At the HSE06+D3(BJ) level, La2ScSbTe6 (space group Cm) shows an effective mass of electrons of 0.55 mₑ.